Simulation summary

crystal	case	functional	remark	ΔE_B(Ga 1s, initial state) with respect to the pristine-film Ga average [eV]	initial-state chemical shift of the Ga 1s XPS binding energy from the same atom's defect-free value [eV]
low-density a-InGaZnO4 model with ρ = 4.75 g·cm⁻³	Ga atom (bonded to 4 O; 3.84 Å from the defect) at an O vacancy holding one H (charge -1; as H on metal; the missing O was bonded to 3 In; nearest metals In at 2.0 Å, In at 2.2 Å, In at 2.3 Å, Ga at 3.2 Å and Zn at 3.6 Å)	DFT-r2SCAN	not checked against measurements; a learned potential made the glass; it may ionize in a larger cell; metals trap two of the electrons, and in HSE06 such forms are almost never as stable as charge +1; without the cell's charged background, about 0.2 eV higher per unit of positive charge; with the core hole its sign may differ	-0.11	0.12